DFT results

r2SCAN meta-GGA gives Mn2Ni3Si3 (space group No. 11) a density of 6.39 g/cc, a signed distance to the hull of all other phases (positive above) of 43 meV atom⁻¹, an energy of cohesion of 4.78 eV/atom and an electronic density of states at the Fermi level N(E_F) of 0.30 per eV per atom.
r2SCAN meta-GGA predicts that Fe3SnSi (space group No. 129) has a density of 7.22 g/cc, a signed distance to the hull of all other phases (positive above) of 172 meV atom⁻¹, an energy of cohesion of 4.39 eV/atom and an electronic density of states at the Fermi level N(E_F) of 0.57 per eV per atom.
r2SCAN+rVV10 predicts that Y2Mg3P4 (space group No. 164) has a density of 3.13 g/cc, a signed distance to the hull of all other phases (positive above) of 96 meV atom⁻¹ and an energy of cohesion of 4.34 eV/atom.
r2SCAN meta-GGA predicts that CaGe2Bi2 (space group P63/mmc) has a density of 6.76 g/cc, a signed distance to the hull of all other phases (positive above) of 166 meV atom⁻¹, an energy of cohesion of 3.09 eV/atom and an electronic density of states at the Fermi level N(E_F) of 0.17 per eV per atom.
r2SCAN+rVV10 gives LiSnAs (space group R-3m) a density of 5.06 g/cc, a signed distance to the hull of all other phases (positive above) of -1 meV atom⁻¹, an energy of cohesion of 3.14 eV/atom and an electronic density of states at the Fermi level N(E_F) of 0.04 per eV per atom.
r2SCAN meta-GGA predicts that Rh3Pt5Zn4 (space group No. 123) has a density of 15.12 g/cc, a signed distance to the hull of all other phases (positive above) of 23 meV atom⁻¹, an energy of cohesion of 4.63 eV/atom and an electronic density of states at the Fermi level N(E_F) of 0.57 per eV per atom.
r2SCAN meta-GGA gives GaRuNbO6 (space group No. 14) a density of 6.13 g/cc, a signed distance to the hull of all other phases (positive above) of 74 meV atom⁻¹ and an energy of cohesion of 5.66 eV/atom.
r2SCAN+U predicts that Al3MoO6 (space group No. 146) has a density of 4.82 g/cc and a signed distance to the hull of all other phases (positive above) of 73 meV atom⁻¹.